compound	system	method	remark	result
bare Cu(100)	surface Cu atom (bonded to 8 Cu, and to 2 O of the adsorbate; 0.1 Å above the adsorbate-free surface's top heavy atom; one of 2 alike) beside reacted O3 (split into O (on Cu) and O2 (on Cu)), coverage 0.99 per nm²	r²SCAN on r²SCAN+rVV10 geometries	other products may be lower	ground-state q$_{Bader}$(Cu) 0.42 e; Bader charge of Cu with the core hole (hole charge included) 0.89 e
β-Si$_{3}$N$_{4}$	point defect Ta$_{i}$, charge +1, spin 1, about S6 symmetry, nucleus: Si with 4 N at 1.71 to 1.77 Å, 2.82 Å from the atom with the most spin, mean of 6 alike	HSE06	the isotropic part lacks core polarization	weakest principal silicon-29 hyperfine coupling -0.24 MHz; ²⁹Si hyperfine parameter A$_{2}$ (principal values ordered by magnitude) 0.96 MHz; largest-magnitude principal value of the ²⁹Si hyperfine tensor 1.46 MHz